tetragonal indium monotelluride by r²SCAN+rVV10 (remark: only rough, in a semimetal) => ω_p,mid/ω_p,max (principal values) 1
HgTaS2 (Pbcm) by r²SCAN+rVV10 => ω_p,mid/ω_p,max (principal values) 0.59
rhombohedral HfLuN2 (R-3m) by r²SCAN => ω_p,mid/ω_p,max (principal values) 0.97
Na3Hg (Fm-3m) by r²SCAN => ω_p,mid/ω_p,max (principal values) 1
hexagonal PtNaB (P-6m2) by r²SCAN => ω_p,mid/ω_p,max (principal values) 1, color coordinate difference a* − b* 53
cubic Hg2CaSr (Fm-3m) by r²SCAN => ω_p,mid/ω_p,max (principal values) 1
MgIrSb (F-43m) by r²SCAN => ω_p,mid/ω_p,max (principal values) 1, mean imaginary relative permittivity ε″ due to interband transitions in the 800–2500 nm range 16.0, volume-normalized absorption cross-section of a small spherical particle in water, averaged over λ = 700–1350 nm 6.8 μm² per μm³, volume-normalized absorption cross-section of a small spherical particle in water, averaged over λ = 400–700 nm 30.3 μm² per μm³
orthorhombic Hg4O (Pmma) by r²SCAN+rVV10 => ω_p,mid/ω_p,max (principal values) 0.69